First-principles data

rev-vdW-DF2 run on solid Tb(diglyme)(hfac)3, molecular crystal, space group Pna21, 4 formula units per primitive cell finished: mean Tb-O bond length = 2.418 Å, shortest intermolecular F-F contact = 2.69 Å, shortest intermolecular F-H contact = 2.49 Å, shortest intermolecular C-C contact = 3.44 Å